| compound | space group | system | functional | remark | ΔHf [eV/atom] |
|---|---|---|---|---|---|
| Cu₈Se | I4/mmm | - | PET-MAD-S 1.6 (machine-learned potential) | - | 0.05 |
| Nb₄CrFeB₄ | P4/m | - | DFT-LDA | - | -0.67 |
| Ti₂Al | Pnma | - | PET-OMat-S (machine-learned potential) | - | -0.30 |
| KLaSSe | R3m | - | HSE06 hybrid DFT | - | -2.07 |
| MgCuZn₂Se₄ | I-42m | - | SOGGA | doubtful: it includes the strain energy of another functional's geometry | -0.54 |
| Hf₂TaS₄Se₂ | C2/m | 2D slab, 1-layer | r2SCAN+SOC | doubtful: it includes the strain energy of another functional's geometry | -1.47 |
| VSn₂S₆ | R-3 | 2D slab, 1-layer | optB86b-vdW | doubtful: it includes the strain energy of another functional's geometry | -0.55 |
| Ba₂Pb₂HfZr₃O₁₂ | P-4m2 | - | SCAN | doubtful: it includes the strain energy of another functional's geometry | -3.23 |
| MgY3N | R-3c | - | GGA-PBEsol | - | -0.79 |
| Ta₄AuC₃ | P6₃/mmc | - | GGA-PBEsol | - | -0.60 |
| La6GaSn2 | P-62m | - | HSE06 hybrid DFT | doubtful: it includes the strain energy of another functional's geometry | -0.64 |
| Sr2GeO4 | P21/c | - | r2SCAN+D3(BJ) | doubtful: it includes the strain energy of another functional's geometry | -2.80 |
| Cs₄H₂FBr | Pmmm | - | PET-MAD-S 1.6 (machine-learned potential) | - | -1.34 |
| HfWO₄ | I4₁md | - | r2SCAN+D3(BJ)-ATM | - | -2.77 |
| Ti₆Cu₄In₅Pb | Amm2 | - | HSE06 hybrid DFT | - | -0.13 |
| InSbTe₃ | P2/m | - | DFT-LDA | doubtful: it includes the strain energy of another functional's geometry | -0.16 |
| SnPb2Cd2S5 | Cm | - | MS-PBEl | doubtful: it includes the strain energy of another functional's geometry | -0.40 |
| Zn₂NI | Pnma | - | HSE06 hybrid DFT | - | -0.34 |
| Pd₄CuIn | C2/m | - | GGA-PBEsol | - | -0.30 |
| InPS₂Se₂ | C2 | - | PET-MAD-S 1.6 (machine-learned potential) | - | -0.44 |
| BaSrCuAsO | Pm | - | HSE06 hybrid DFT | - | -1.51 |
| Zr₂TaSnSe₈ | Pm | 2D slab, 1-layer | rVV10 | - | -0.79 |
| Sr₂Sc₂Bi₂S | I4/mmm | - | PET-MAD-S 1.6 (machine-learned potential) | - | -1.34 |
| AlIn₄P₂Sb₃ | Cm | - | DFT-LDA | doubtful: it includes the strain energy of another functional's geometry | -0.13 |